Calculated properties

3C-SiC, V$_{Si}$-V$_{C}$ associate, 3C polytype, charge -1, spin 1/2, about Cs symmetry, nucleus: C with 3 Si at 1.83 Å, with the most spin / DFT-HSE06 / A$_{iso}$(¹³C) 135 MHz / axial component b of the carbon-13 hyperfine tensor (A∥ = a + 2b) 57.4 MHz / site spin magnetisation (Voronoi-cell integration) 0.665 electrons / integrated s spin density inside the atomic PAW sphere 0.030 electrons / PAW-sphere p spin population of the atom 0.328 electrons
C (Fd-3m), interstitial C next to interstitial H, charge 0, spin 1/2, about Cs symmetry, nucleus: C with 4 C at 1.44 to 1.58 Å, 2.23 Å from the atom with the most spin, mean of 2 alike / r²SCAN on HSE06 geometries (remark: in a test radical the isotropic part was over 25% off the all-electron value) / A$_{iso}$(¹³C) 66.6 MHz / axial component b of the carbon-13 hyperfine tensor (A∥ = a + 2b) 6.09 MHz